- hexagonal CaBeGe (space group P63/mmc): r2SCAN ρ 3.47 g/cm³, energy above the convex hull of competing phases 22 meV per atom, cohesive energy 3.74 eV atom⁻¹, N(EF) 0.28 per eV per atom